compound & system & theory & remark & core-level Sn 3d binding-energy shift (relative to the perfect crystal) [eV] \\
\hline
romarchite (SnO) & Y atom occupying a Sn lattice site (YSn), charge +1, atom: Sn with 4 O at 2.18 to 2.22 Å, 3.8 Å from the defect & PBEsol ΔSCF on r2SCAN geometries & such values missed their lab check, which had only other elements & 0.30 \\